First-principles data

At the DFT-r2SCAN level, Rh$_{2}$ScY (P4/mmm) shows a wavelength of the reflectance dip of 450 nm and a reflectivity at the bottom of the spectral dip of 30 %.
According to DFT-r2SCAN, CoThBN (P4/nmm) has a wavelength of the reflectance dip of 490 nm and a reflectivity at the bottom of the spectral dip of 36 %.
According to DFT-r2SCAN, Al$_{2}$ZnAg$_{4}$ (R-3m) has a wavelength of the reflectance dip of 520 nm and a reflectivity at the bottom of the spectral dip of 56 %.
At the DFT-r2SCAN level, In$_{2}$Ni$_{4}$Mg$_{3}$ (P-3m1) shows a wavelength of the reflectance dip of 540 nm and a reflectivity at the bottom of the spectral dip of 40 %.
According to DFT-r2SCAN, Ca3Ni3Ga8 (Immm) has a wavelength of the reflectance dip of 460 nm and a reflectivity at the bottom of the spectral dip of 50 %.
According to r2SCAN+U, Fe$_{3}$MnSr$_{4}$O$_{12}$ (Im-3m) has a wavelength of the reflectance dip of 580 nm and a reflectivity at the bottom of the spectral dip of 19 %.
At the DFT-r2SCAN level, Ho2Cu2In (P4/mbm) shows a wavelength of the reflectance dip of 520 nm and a reflectivity at the bottom of the spectral dip of 43 %.
According to DFT-r2SCAN, InPt$_{3}$Mg$_{2}$La$_{3}$ (Amm2) has a wavelength of the reflectance dip of 420 nm and a reflectivity at the bottom of the spectral dip of 36 %.
According to DFT-r2SCAN, Al$_{2}$Au$_{2}$PdNiTi$_{2}$ (P-4m2) has a wavelength of the reflectance dip of 650 nm and a reflectivity at the bottom of the spectral dip of 41 %.
At the r2SCAN+rVV10 level, Bi (Im-3m) shows a wavelength of the reflectance dip of 420 nm and a reflectivity at the bottom of the spectral dip of 72 %.
At the DFT-r2SCAN level, Sr2IrPtIn4 (Amm2) shows a wavelength of the reflectance dip of 540 nm and a reflectivity at the bottom of the spectral dip of 45 %.
According to DFT-r2SCAN, IrRh$_{2}$Y$_{4}$ (R-3m) has a wavelength of the reflectance dip of 400 nm and a reflectivity at the bottom of the spectral dip of 37 %.
At the DFT-r2SCAN level, AlRhSc (P-62m) shows a wavelength of the reflectance dip of 550 nm and a reflectivity at the bottom of the spectral dip of 48 %.
At the DFT-r2SCAN level, Pb$_{3}$Lu$_{5}$ (P6$_{3}$/mcm) shows a wavelength of the reflectance dip of 420 nm and a reflectivity at the bottom of the spectral dip of 50 %.
According to DFT-r2SCAN, ZnAu$_{2}$AgSr (I-4m2) has a wavelength of the reflectance dip of 570 nm and a reflectivity at the bottom of the spectral dip of 62 %.
According to DFT-r2SCAN, Cu3Si (P63/mmc) has a wavelength of the reflectance dip of 660 nm and a reflectivity at the bottom of the spectral dip of 40 %.
According to DFT-r2SCAN, Ga$_{4}$ZnAg$_{3}$Ca$_{2}$ (P-4m2) has a wavelength of the reflectance dip of 400 nm and a reflectivity at the bottom of the spectral dip of 41 %.
According to DFT-r2SCAN, Nb$_{4}$YN$_{6}$ (Cmcm) has a wavelength of the reflectance dip of 420 nm and a reflectivity at the bottom of the spectral dip of 30 %.
According to DFT-r2SCAN, ZnRu$_{4}$Zr$_{5}$ (P4/mmm) has a wavelength of the reflectance dip of 450 nm and a reflectivity at the bottom of the spectral dip of 48 %.
At the DFT-r2SCAN level, Ta2WRh (P4/mmm) shows a wavelength of the reflectance dip of 700 nm and a reflectivity at the bottom of the spectral dip of 58 %.
At the DFT-r2SCAN level, Pt$_{2}$MgLa (R-3m) shows a wavelength of the reflectance dip of 500 nm and a reflectivity at the bottom of the spectral dip of 44 %.
According to DFT-r2SCAN, Pd$_{9}$NbY$_{2}$ (P4/mmm) has a wavelength of the reflectance dip of 520 nm and a reflectivity at the bottom of the spectral dip of 52 %.
At the DFT-r2SCAN level, Zn$_{3}$AuSr$_{2}$Ge$_{4}$ (P-4m2) shows a wavelength of the reflectance dip of 620 nm and a reflectivity at the bottom of the spectral dip of 45 %.
According to DFT-r2SCAN, YMgSi3 (Cmcm) has a wavelength of the reflectance dip of 460 nm and a reflectivity at the bottom of the spectral dip of 48 %.
According to DFT-r2SCAN, AuRh$_{2}$Sc$_{4}$ (R-3m) has a wavelength of the reflectance dip of 440 nm and a reflectivity at the bottom of the spectral dip of 34 %.
According to DFT-r2SCAN, Mn$_{2}$TaTi$_{3}$ (P4/mmm) has a wavelength of the reflectance dip of 510 nm and a reflectivity at the bottom of the spectral dip of 51 %.
At the DFT-r2SCAN level, Ga$_{3}$RuGd (Pm-3m) shows a wavelength of the reflectance dip of 400 nm and a reflectivity at the bottom of the spectral dip of 42 %.
According to DFT-r2SCAN, AlRuNiY$_{2}$ (Imm2) has a wavelength of the reflectance dip of 630 nm and a reflectivity at the bottom of the spectral dip of 51 %.
At the r2SCAN+rVV10 level, Ca2IrZn (R3m) shows a wavelength of the reflectance dip of 580 nm and a reflectivity at the bottom of the spectral dip of 48 %.
At the r2SCAN+rVV10 level, GeSiSe$_{3}$ (P-31m) shows a wavelength of the reflectance dip of 480 nm and a reflectivity at the bottom of the spectral dip of 30 %.
At the DFT-r2SCAN level, InIr$_{6}$Zr$_{5}$ (Immm) shows a wavelength of the reflectance dip of 460 nm and a reflectivity at the bottom of the spectral dip of 47 %.
At the DFT-r2SCAN level, Nb7B6C3 (Cmmm) shows a wavelength of the reflectance dip of 740 nm and a reflectivity at the bottom of the spectral dip of 54 %.